Calculations on Bi₂Rh₂O₇ (Fd3̄m) with SCAN yield a theoretical energy band gap of 0.00 eV.
Calculations on HgZn₂Si₃As₆ (Pna2₁) with r2SCAN meta-GGA yield a K0 of 73 GPa.